Within DFT (PBEsol), Pt2AuAl (space group No. 123) is found to have an elastic tensor component C33 of 318.2 GPa, an elastic tensor component C44 of 105.3 GPa, a Poisson's ratio (Voigt–Reuss–Hill average) of 0.324, a polycrystalline P-wave velocity of 4.505 km s⁻¹, a polycrystalline shear wave velocity of 2.298 km s⁻¹ and a θD from the mean sound velocity of 310.3 K.
Within WC, Pb3Si2C3 (space group No. 42) is found to have an electronic DOS in a window of about ±0.2 eV centered on the Fermi energy of 0.588 states/eV per atom.
PtCu3 (space group No. 221) (+2% strain applied along the [110] axis) was studied in HSE06 hybrid DFT, where its calculated energy band gap equals 0.0 eV. In the lab, unstrained PtCu3 (ordered L1_2, Pm-3m) shows a band gap of 0 eV (metallic, no gap).
HfZrMoZn (space group P4mm) was studied in HSE06 hybrid DFT, where its ΔEf equals -0.2 eV per atom.